Simulation summary

Crystal  System  Functional  Remark  Result
a-SiO2 (4.1 OH/nm²)  reaction O-H* + MoO2Cl2 → O-MoO2Cl* + HCl at a full inhibitor layer of (3-aminopropyl)triethoxysilane (bound by APTES + H* → SiC7H18NO2* + C2H6O; 1.4 per nm²), less one molecule per cell,, 1.45 nm² surface unit cell, gas-phase pressure of 10 Pa  transition-state theory on r²SCAN+rVV10  not checked against measurements; one patch of a glass that a learned potential made; the slab has a lower form; with estimated vibrations  log10 of the net rate per site in s⁻¹, ignoring competing reactions (250 °C) -0.8; log10 of the net rate per site in s⁻¹, ignoring competing reactions (400 °C) -0.8; log10 of the net rate per site in s⁻¹, ignoring competing reactions (550 °C) -0.8
amorphous Si3N4 with 4.3 NH2 and 4.3 NH per nm²  reaction Mo(C6H6)2 → Mo(C6H6)* + C6H6 at a full inhibitor layer of acetylacetone (enol) (bound by Hacac + NH2* → C5H7O2* + NH3; 3.4 per nm²), less one molecule per cell,, 1.16 nm² cell, gas at 10 Pa  transition-state theory on HSE06-D3(BJ)//r²SCAN+rVV10  not checked against measurements; a structure isn't fully relaxed; an unconfirmed saddle; an upper limit; assumes that the by-product leaves freely; its edge-sharing tetrahedra may be unusually reactive; one patch of a glass that a learned potential made; the final products' energy is unknown; the slab has a lower form; with estimated vibrations  log10 of the net rate per site in s⁻¹, ignoring competing reactions (150 °C) -26.6; log10 of the net rate per site in s⁻¹, ignoring competing reactions (250 °C) -21.6; log10 of the net rate per site in s⁻¹, ignoring competing reactions (350 °C) -18.1